Computed values

* BaClO2Sb(010) slab [#63], terminated by half a layer of Cl, with Ba beneath: r²SCAN calculated band gap energy at the crystal face 3.34 eV
* C6H4Cl2CuN2S(100) slab [#11], terminated by 2 Cl, with C4N2H2S beneath, from the bulk band edges: HSE06 conduction band minimum below the vacuum level 5.23 eV
* tetragonal scheelite bismuth vanadate [#88], N on the O site (N_O): r2SCAN with HSE06 band edges zero-phonon line for electron capture in charge state 0 2.20 eV, relaxation energy E_rel (electron capture, initial charge 0) 0.94 eV, mean phonon energy of the q → q − 1 electron-capture transition with q = 0 62 meV, lower limit of the Huang-Rhys parameter for electron capture at q = 0 15.2, classical barrier for electron capture by multiphonon emission at a center of charge 0 0.43 eV, peak photon energy emitted if electron capture by the 0 charge state is radiative 1.26 eV
* In3Ru(001) slab [#136], RuIn-terminated, with In beneath: r²SCAN vacuum work function 4.23 eV
* Al2SiTe [I-42d], interstitial Si, in the growth that favours it most: r2SCAN+rVV10 with HSE06 band edges defect formation energy at the valence band maximum (q = +3) 2.21 eV, defect formation energy at the valence band maximum (q = +2) 1.52 eV, defect formation energy at the valence band maximum (q = +1) 2.14 eV, defect formation energy at the valence band maximum (q = 0) 3.10 eV
* BMn3(001) slab [#63], Mn-terminated, with Mn beneath and, on the other side, MnB-terminated, with Mn beneath: r²SCAN mean specific surface energy 2.52 J/m2, mean tensile surface stress τ (in-plane average) 1.3 N/m
* wurtzite gallium nitride(21-30) slab, GaN-terminated, with GaN beneath, from the bulk band edges: HSE06 conduction band minimum below the vacuum level 3.25 eV [measured: GaN (P63mc): electron affinity = 4.1 eV (n-type)]
* Al4C5Zr2(10-11) slab [#166], C-terminated, with Zr and Al beneath: r²SCAN outward relaxation of surface C atoms relative to the slab center -0.27 Å
* SrSc2O4 [Pnma], interstitial Sc: DD-RSH-CAM (2+/3+) CTL above the VBM 4.71 eV, (2+/3+) CTL below the CBM 1.83 eV
* Ca5S4Se [#12], Se vacancy (V_Se): HSE06 (remark: further charges may be stable) (+/2+) CTL above the VBM 1.62 eV, (+/2+) CTL below the CBM 1.61 eV, (0/+) CTL above the VBM 2.64 eV, (0/+) CTL below the CBM 0.60 eV
* zinc oxide (ZnO) [#186], (10-10) surface plane, ZnO-terminated, with Zn2O2 beneath, from the bulk band edges: HSE06 conduction band minimum below the vacuum level 4.39 eV [measured: ZnO (wurtzite, P63mc): electron affinity = 4.35 eV]
* SrAl2GeO6 [C2/c], Al on Ge's site: r2SCAN with HSE06 band edges (remark: further charges may be stable) no. of unpaired electrons for defect charge 0 1, no. of unpaired electrons for defect charge -1 0.00